First-principles data

We ran r2SCAN+rVV10 on PdY₃Te₂ (C2/m, #12) and found that its elastic stiffness C46 is 12.9 GPa. We ran r²SCAN on La4IrGe2 (C2/m) and found that its elastic stiffness C44 is 31.3 GPa, its elastic stiffness C55 is 26.5 GPa, its elastic stiffness C66 is 29.9 GPa, its elastic stiffness C15 is 3.7 GPa, its elastic stiffness C25 is -9.9 GPa and its elastic stiffness C35 is -1.2 GPa. When CaAl2B28 (P1) is calculated with r²SCAN, the elastic stiffness C44 is 213 GPa, the elastic stiffness C55 is 209 GPa, the elastic stiffness C66 is 204 GPa, the elastic stiffness C14 is -30.1 GPa, the elastic stiffness C15 is -27.2 GPa and the elastic stiffness C16 is 0.2 GPa. When Zn₃Pt₂Sr₄ (C2/m, #12) is calculated with r²SCAN, the elastic stiffness C46 is -3.1 GPa. We ran r²SCAN on In₂IrNi (P4/mmm, #123) and found that its elastic stiffness C11 is 238 GPa, its elastic stiffness C12 is 114 GPa, its elastic stiffness C13 is 146 GPa, its elastic stiffness C33 is 185 GPa, its elastic stiffness C44 is 79.1 GPa and its elastic stiffness C66 is 72.1 GPa. When cubic perovskite barium zirconium sulfide is calculated with r2SCAN+rVV10, the elastic stiffness C11 is 164 GPa, the elastic stiffness C12 is 38.6 GPa and the elastic stiffness C44 is 34.8 GPa. We ran r2SCAN+rVV10 on C13H14Cl2SiZr (P-1) and found that its elastic stiffness C45 is -0.7 GPa, its elastic stiffness C46 is 3.3 GPa and its elastic stiffness C56 is -0.8 GPa. When CuAsSe (Pnma, #62) is calculated with r²SCAN, the elastic stiffness C44 is 37.4 GPa, the elastic stiffness C55 is 40.5 GPa and the elastic stiffness C66 is 16.4 GPa. We ran r²SCAN on Sr2Au2Ga (C2/c) and found that its elastic stiffness C11 is 59.6 GPa, its elastic stiffness C12 is 30.2 GPa, its elastic stiffness C13 is 44.4 GPa, its elastic stiffness C22 is 75.0 GPa, its elastic stiffness C23 is 44.1 GPa and its elastic stiffness C33 is 74.1 GPa. When Rb2NiAuO4 (Cm) is calculated with r2SCAN+U, the elastic stiffness C44 is 6.2 GPa, the elastic stiffness C55 is 16.7 GPa, the elastic stiffness C66 is 7.7 GPa, the elastic stiffness C15 is -0.3 GPa, the elastic stiffness C25 is -0.2 GPa and the elastic stiffness C35 is -0.4 GPa. When Al₃AgPd₂ (P4/mmm, #123) is calculated with r²SCAN, the elastic stiffness C11 is 182 GPa, the elastic stiffness C12 is 132 GPa, the elastic stiffness C13 is 130 GPa, the elastic stiffness C33 is 165 GPa, the elastic stiffness C44 is 82.0 GPa and the elastic stiffness C66 is 85.5 GPa. We ran r²SCAN on TbKP₄O₁₂ (P2₁, #4) and found that its elastic stiffness C44 is 32.4 GPa, its elastic stiffness C55 is 55.4 GPa, its elastic stiffness C66 is 43.9 GPa, its elastic stiffness C15 is -8.7 GPa, its elastic stiffness C25 is -13.4 GPa and its elastic stiffness C35 is 2.4 GPa.